LAK run on Mg-for-Hf substitution in a monoclinic HfO2(010) stack with TiN(001) electrodes on both sides and 7.5 extra O per nm², in m-HfO2, 3.1 Å from the outermost atomic plane of the electrode at interface 1, coordinated by 7 O, 9.4×10¹³ cm⁻² (remark: one site in one model) finished: change in the electrode's Bader electron count caused by the defect = -0.69, Bader charge of the Mg atom = 1.77 e